DFT results

Sr$_2$MgIn (Fm$\bar{3}$m) by DFT (r2SCAN) -> imaginary dielectric function ε$_2$ (interband only) at 3 eV 4.8, imaginary dielectric function ε$_2$ (interband only) at 5 eV 2.1